First-principles data

| crystal | symmetry | method | mean electron mass [m_e] |
|---|---|---|---|
| orthorhombic NpNF | #59 | r²SCAN | 14.00 |